Within LAK on r2SCAN geometries, a Zn atom (neighbours O at 1.94, 1.94, 2.00 and 2.14 Å; nearest metal Zn at 2.90 Å; 3.81 Å from the defect) at interstitial H (charge +1; as a hydroxyl; nearest metals Zn at 2.3 Å, Zn at 2.4 Å, Zn at 2.4 Å, Zn at 2.6 Å and Zn at 2.6 Å) in non-crystalline In-Zn oxide of metal composition In:Zn = 1:3 (remark: such values missed their lab check; a learned potential made the glass) is found to have a C_Q(⁶⁷Zn) of 39.2 MHz and a quadrupolar asymmetry of 0.44.
Within HSE06 on r2SCAN geometries, a Zn atom (bonded to 4 O and 1 H; to 5 O without the defect; 2.15 Å from the defect) at an O vacancy holding one H (charge +1; as H on metal; the missing O was bonded to 1 In, 2 Ga and 1 Zn; nearest metals Ga at 1.8 Å, Zn at 2.1 Å, In at 2.3 Å, Ga at 2.3 Å and Ga at 3.4 Å) in amorphous-phase InGaZnO₄ (remark: such values missed their lab check; a learned potential made the glass) is found to have a C_Q(⁶⁷Zn) of 29.7 MHz.
A Zn atom (bonded to 4 O and 1 H; to 5 O without the defect; 1.95 Å from the defect) at an O vacancy holding one H (charge +1; as H on metal; the missing O was bonded to 1 In and 3 Zn; nearest metals Zn at 2.0 Å, In at 2.1 Å, Zn at 2.4 Å, Zn at 2.5 Å and Zn at 3.4 Å) in amorphous In-Ga-Zn-O (In:Ga:Zn = 3:1:2) was studied in HSE06 on r2SCAN geometries (remark: such values missed their lab check; a learned potential made the glass; the sign means little, as η is near 1), where its C_Q(⁶⁷Zn) equals -10.8 MHz.
Within HSE06 on r2SCAN geometries, a Zn atom (bonded to 5 O at 1.95 to 2.31 Å) in amorphous Ga-Zn oxide (Ga:Zn = 1:5) (defect-free, quenched sample 2) (remark: such values missed their lab check; a learned potential made the glass; the sign means little, as η is near 1) is found to have a C_Q(⁶⁷Zn) of -14.2 MHz.
A Zn atom (bonded to 4 O at 1.92 to 2.06 Å) in non-crystalline Ga-Zn oxide of metal composition Ga:Zn = 1:2 (non-defective cell, melt-quench realization 2) was studied in r2SCAN with semicore states (remark: such values missed their lab check; a learned potential made the glass; the sign means little, as η is near 1), where its C_Q(⁶⁷Zn) equals -23.3 MHz.
A Zn atom (bonded to 4 O; 3.74 Å from the defect) at an O vacancy holding two H (charge +2; as one H on metal and a hydroxyl; the missing O was bonded to 1 In, 1 Ga and 1 Zn; nearest metals Ga at 1.8 Å, Zn at 2.1 Å, In at 2.1 Å, Ga at 3.0 Å and Zn at 3.6 Å) in amorphous In-Ga-Zn-O (In:Ga:Zn = 2:1:1) was studied in r²SCAN (remark: such values missed their lab check; a learned potential made the glass; includes a lasting rearrangement of the glass), where its C_Q(⁶⁷Zn) equals 26.2 MHz and its quadrupolar asymmetry equals 0.67.
Within LAK on r2SCAN geometries, a Zn atom (bonded to 5 O; 3.33 Å from the defect) at interstitial H (charge +1; as a hydroxyl; nearest metals In at 2.5 Å, In at 2.6 Å, Zn at 2.7 Å, In at 2.8 Å and Zn at 2.8 Å) in amorphous In-Ga-Zn-O (In:Ga:Zn = 1:1:2) (remark: such values missed their lab check; a learned potential made the glass) is found to have a C_Q(⁶⁷Zn) of -5.8 MHz.
Within r²SCAN, a Zn atom (bonded to 4 O; 2.13 Å from the defect) at an O vacancy (charge +2; the missing O was bonded to 3 In and 1 Zn; nearest metals In at 2.1 Å, Zn at 2.1 Å, In at 2.3 Å, In at 2.7 Å and In at 3.3 Å) in amorphous In-Ga-Zn-O (In:Ga:Zn = 2:1:2) (remark: such values missed their lab check; a learned potential made the glass) is found to have a C_Q(⁶⁷Zn) of -18.9 MHz and a quadrupolar asymmetry of 0.29.
A Zn atom (bonded to 5 O at 2.00 to 2.29 Å) in amorphous In-Zn oxide (In:Zn = 1:5) (defect-free, quenched sample 2) was studied in r²SCAN (remark: such values missed their lab check; a learned potential made the glass), where its C_Q(⁶⁷Zn) equals 14.5 MHz and its quadrupolar asymmetry equals 0.81.
A Zn atom (bonded to 4 O; 2.85 Å from the defect) at interstitial H (charge +1; as a hydroxyl; nearest metals Ga at 2.4 Å, Zn at 2.5 Å, Ga at 2.7 Å, Ga at 2.8 Å and Zn at 2.8 Å) in non-crystalline Ga-Zn oxide of metal composition Ga:Zn = 2:1 was studied in r²SCAN (remark: such values missed their lab check; a learned potential made the glass), where its C_Q(⁶⁷Zn) equals 32.9 MHz and its quadrupolar asymmetry equals 0.24.
A Zn atom (bonded to 5 O; 3.52 Å from the defect) at an O vacancy holding one H (charge +1; as H on metal; the missing O was bonded to 1 In, 1 Ga and 1 Zn; nearest metals In at 1.8 Å, Zn at 2.5 Å, Ga at 2.6 Å, In at 3.2 Å and Zn at 3.4 Å) in amorphous In-Ga-Zn-O (In:Ga:Zn = 1:1:4) was studied in HSE06 on r2SCAN geometries (remark: such values missed their lab check; a learned potential made the glass; the sign means little, as η is near 1), where its C_Q(⁶⁷Zn) equals 23.0 MHz.
Within r2SCAN with semicore states, a Zn atom (bonded to 5 O at 2.01 to 2.16 Å) (the lower in coupling of 2 such) in amorphous In-Ga-Zn-O (In:Ga:Zn = 1:3:6) (non-defective cell, melt-quench realization 4) (remark: such values missed their lab check; a learned potential made the glass) is found to have a C_Q(⁶⁷Zn) of 14.3 MHz.
A Zn atom (bonded to 4 O; 3.40 Å from the defect) at interstitial H (charge -1; as a hydroxyl; nearest metals Ga at 2.4 Å, Zn at 2.4 Å, Ga at 2.7 Å, Ga at 2.8 Å and Ga at 2.8 Å) in amorphous Ga-Zn oxide (Ga:Zn = 1:1) was studied in LAK on r2SCAN geometries (remark: such values missed their lab check; a learned potential made the glass; metals trap two of the electrons, and in HSE06 such forms are almost never as stable as charge +1; includes a lasting rearrangement of the glass), where its C_Q(⁶⁷Zn) equals 15.2 MHz.
A Zn atom (bonded to 4 O; 3.35 Å from the defect) at interstitial H (charge -1; as H on metal; nearest metals Zn at 1.7 Å, In at 2.0 Å, In at 2.6 Å, Zn at 3.0 Å and Ga at 3.1 Å) in amorphous In-Ga-Zn-O (In:Ga:Zn = 5:1:6) was studied in HSE06 on r2SCAN geometries (remark: such values missed their lab check; a learned potential made the glass; usually not the lowest form at this charge), where its C_Q(⁶⁷Zn) equals 22.4 MHz.
Within r²SCAN, a Zn atom (with a share of the trapped electrons; neighbours O at 1.97, 1.97 and 2.03 Å; nearest metal In at 2.56 Å; 4.59 Å from the defect) at interstitial H (charge -1; as a hydroxyl; nearest metals Zn at 2.7 Å, In at 2.8 Å, In at 2.8 Å, In at 2.8 Å and Zn at 2.9 Å) in amorphous In-Ga-Zn-O (In:Ga:Zn = 5:1:3) (remark: such values missed their lab check; a learned potential made the glass; it may ionize in a larger cell; metals trap two of the electrons, and in HSE06 such forms are almost never as stable as charge +1; includes a lasting rearrangement of the glass) is found to have a C_Q(⁶⁷Zn) of 17.7 MHz and a quadrupolar asymmetry of 0.12.